Simulation summary

crystal & symmetry & case & functional & result \\
\hline
FePdB2 & Amm2 & - & PW91 & density of states within about 0.2 eV of the Fermi level 0.391 states/eV per atom; mean Fermi velocity 3.637 10⁵ m/s; spin polarisation near the Fermi level -13.02 %; largest spin moment on one atom 1.502 μB \\
In2CdSiO6 & P4/mmm & - & DFT (PBE) & density of states within about 0.2 eV of the Fermi level 0.205 states/eV per atom \\
fcc Sb & Fm-3m & - & DFT (PBEsol) & density of states within about 0.2 eV of the Fermi level 0.691 states/eV per atom; mean Fermi velocity 14.07 10⁵ m/s \\
La2TiMnO6 & Fm-3m & - & AM05 & density of states within about 0.2 eV of the Fermi level 0.286 states/eV per atom; spin polarisation near the Fermi level -96.33 %; largest spin moment on one atom 1.271 μB \\
PtMnTe2 & P-3m1 & - & r2SCAN meta-GGA & density of states within about 0.2 eV of the Fermi level 0.510 states/eV per atom; mean Fermi velocity 6.180 10⁵ m/s; spin polarisation near the Fermi level -6.88 %; largest spin moment on one atom 4.105 μB \\
MoWN2 & P63/mmc & uniaxial ε_[1-100] = +3%, ε_⊥ = 0 & DFT (PBEsol) & density of states within about 0.2 eV of the Fermi level 0.372 states/eV per atom; uniaxial stress, positive in tension 17.83 GPa \\
B2 AlRu & Pm-3m & uniaxial ε_[001] = +2.4%, ε_⊥ = 0 & r2SCAN meta-GGA & density of states within about 0.2 eV of the Fermi level 0.794 states/eV per atom; mean Fermi velocity 5.536 10⁵ m/s \\
TiN & Fm-3m & on the lattice of InN & AM05 & density of states within about 0.2 eV of the Fermi level 0.637 states/eV per atom; mean Fermi velocity 5.134 10⁵ m/s \\